Simulation summary

compound	space group	method	remark	total energy relative to the octahedrally coordinated 1T polytype [meV atom⁻¹]
ZrTe<sub>2</sub> (zirconium telluride)	No. 205	DFT (LDA)	doubtful: it includes the strain energy of another functional's geometry	304.9
SnS<sub>2</sub> (tin sulfide)	No. 194	PBE+D3(BJ)	-	277.5